Relaxed structures from a DFT study of Si3H8 adsorbed on Si-terminated NiSi2(111) precovered with 5.2 CH2CHCH2 per nm²

They can include metastable forms and reference structures, such as a clean host or a free molecule. Learned potentials proposed many of the starting structures, and made any amorphous part.

A slab (C18H38Ni36Si75), relaxed in rev-vdW-DF2 with the first 54 atoms held:
167
Lattice="11.5344 0 0 -5.7672 9.9891 0 0 0 32.5" pbc="T T F"
Si 0 2.22 6
Si 3.845 2.22 6
Si 7.69 2.22 6
Si -1.922 5.55 6
Si 1.922 5.55 6
Si 5.767 5.55 6
Si -3.845 8.879 6
Si 0 8.879 6
Si 3.845 8.879 6
Ni 1.922 1.11 6.785
Ni 5.767 1.11 6.785
Ni 9.612 1.11 6.785
Ni 0 4.44 6.785
Ni 3.845 4.44 6.785
Ni 7.69 4.44 6.785
Ni -1.922 7.769 6.785
Ni 1.922 7.769 6.785
Ni 5.767 7.769 6.785
Si 0 0 7.57
Si 3.845 0 7.57
Si 7.69 0 7.57
Si -1.922 3.33 7.57
Si 1.922 3.33 7.57
Si 5.767 3.33 7.57
Si -3.845 6.659 7.57
Si 0 6.659 7.57
Si 3.845 6.659 7.57
Si 1.922 1.11 9.139
Si 5.767 1.11 9.139
Si 9.612 1.11 9.139
Si 0 4.44 9.139
Si 3.845 4.44 9.139
Si 7.69 4.44 9.139
Si -1.922 7.769 9.139
Si 1.922 7.769 9.139
Si 5.767 7.769 9.139
Ni 0 0 9.924
Ni 3.845 0 9.924
Ni 7.69 0 9.924
Ni -1.922 3.33 9.924
Ni 1.922 3.33 9.924
Ni 5.767 3.33 9.924
Ni -3.845 6.659 9.924
Ni 0 6.659 9.924
Ni 3.845 6.659 9.924
Si 0 2.22 10.709
Si 3.845 2.22 10.709
Si 7.69 2.22 10.709
Si -1.922 5.55 10.709
Si 1.922 5.55 10.709
Si 5.767 5.55 10.709
Si -3.845 8.879 10.709
Si 0 8.879 10.709
Si 3.845 8.879 10.709
Si 7.723 0.005 12.296
Si -1.898 3.338 12.294
Si 1.959 3.309 12.274
Si 5.798 3.331 12.299
Si -3.837 6.656 12.323
Si 0.012 6.664 12.281
Si 3.896 6.655 12.286
Si -5.706 9.966 12.303
Si -1.907 9.961 12.302
Ni 0.039 2.203 13.01
Ni 3.873 2.191 13.013
Ni 1.953 5.542 12.981
Ni -1.9 5.563 13.025
Ni 0.027 8.878 13.023
Ni 3.903 8.866 13.034
Ni 7.72 2.234 13.053
Ni 5.776 5.546 13.102
Ni -3.814 8.857 13.115
Si 9.65 1.095 13.747
Si 0.029 4.444 13.749
Si 1.957 7.752 13.716
Si 5.789 1.106 13.809
Si 3.85 4.401 13.772
Si 1.97 1.107 13.859
Si 7.729 4.46 13.851
Si -1.878 7.76 13.879
Si 5.8 7.767 13.954
Si 0.066 2.223 15.395
Si 2.034 5.531 15.361
Si 3.937 2.226 15.506
Si 7.74 2.224 15.505
Si -1.832 5.555 15.511
Si 0.078 8.854 15.483
Si 3.949 8.913 15.506
Si 5.908 5.645 15.639
Si -3.738 8.929 15.625
Ni 2.025 7.808 15.918
Ni 5.847 1.062 16.049
Ni 9.681 1.146 15.976
Ni 0.108 4.438 15.98
Ni 4.048 4.457 15.99
Ni 1.997 1.218 16.124
Ni 7.794 4.452 16.11
Ni -1.796 7.746 16.147
Ni 5.839 7.851 16.254
Si -1.802 3.334 16.864
Si 5.891 3.297 16.93
Si 0.236 6.596 16.911
Si 2.012 9.962 16.851
Si 3.942 0.021 16.983
Si 0.056 0.152 16.996
Si 3.632 6.533 17.015
Si -3.722 6.689 17.053
Si 1.347 3.15 17.497
H 3.579 3.878 18.36
C 2.559 4.22 18.58
C 2.536 5.771 18.559
C 1.109 6.368 18.633
C -1.3 3.141 18.701
C 7.94 0.02 18.772
C -0.015 0.889 18.784
C 0.063 2.426 18.809
C 5.772 2.905 18.828
H 3.938 8.651 18.841
H 4.811 2.366 18.902
H -3.16 9.366 18.871
C -2.24 9.981 18.877
H 8.312 1.044 18.959
H 6.554 2.154 19.01
C -3.633 6.6 18.986
H -1.228 4.168 19.101
H 1.145 7.356 19.117
H 3.223 1.006 19.189
H 7.898 5.515 19.189
H 1.168 9.961 19.22
H 0.851 0.462 19.315
H 10.629 0.53 19.321
H 9.449 2.634 19.29
H 0.475 5.716 19.265
H -2.653 6.991 19.3
H 5.775 7.013 19.388
C 3.092 9.025 19.432
H 3.072 6.114 19.464
H 2.349 3.885 19.617
H -0.893 8.389 19.589
C 6.79 7.257 19.729
H 0.506 2.705 19.785
H 5.148 4.811 19.767
C -1.263 9.395 19.829
C 5.85 3.974 19.858
C 2.957 8.593 20.691
C -4.598 8.105 20.756
C 4.93 0.003 20.95
C 6.707 3.962 20.885
H 7.421 3.143 21.019
H -1.457 5.622 20.966
H 3.665 7.888 21.131
H -3.611 8.387 21.132
H 4.594 1.006 21.228
H 6.071 8.549 21.252
H 2.134 8.929 21.328
H 9.741 1.856 21.435
H 6.733 4.772 21.616
H -0.139 9.5 21.628
H 1.548 3.577 21.774
H 0.223 6.899 22.164
Si -0.726 5.747 22.262
Si -1.001 1.891 22.699
Si 0.424 3.758 22.749
H -0.221 0.621 22.814
H -1.723 6.033 23.338
H 9.58 1.974 23.846
H 1.032 3.869 24.113
